{"compound": "Au9Sn", "space_group": "C2/m", "system": "(100) surface, 14.0 Å film", "method": "HSE06 hybrid DFT", "work function [eV]": 4.93}
{"compound": "orthorhombic ZrIrSi(100)", "space_group": "#62", "system": "film 9.8 angstroms in thickness", "method": "HISS+SOC", "work function [eV]": 4.97}